Simulation summary

With r²SCAN, we obtain for Sc2Ti2SiGe in Imma a formation energy of -0.78 eV per atom.
With r2SCAN+SOC, we obtain for Nb2HfSi2C5 in R3m a formation energy of -0.06 eV per atom.